- amorphous SiO₂ film surface with an areal OH density of 4.1/nm², reaction O-H* + Ta(NMe2)5 → O-Ta(NMe2)4* + HNMe2 (Ta(NMe2)5 = pentakis(dimethylamido)tantalum) at a full inhibitor layer of (dimethylamino)trimethylsilane (bound by SiMe3(NMe2) + H* → SiC3H9* + C2H7N; 2.8 per nm²), less one molecule per cell,, lateral cell area 1.45 nm², under 10 Pa of gas: transition-state theory on optB88-vdW//r²SCAN+rVV10 (remark: not checked against measurements; one patch of a glass that a learned potential made; the slab has a lower form; with estimated vibrations) Arrhenius activation energy referenced to the adsorbed state at 250 °C 0.64 eV, log10 of the rate constant from the adsorbed state in s⁻¹ at 250 °C 5.1, log10 of the back-reaction rate constant in s⁻¹ at 250 °C 7.2, log10 γ (γ = reaction probability per collision) at 250 °C -6.0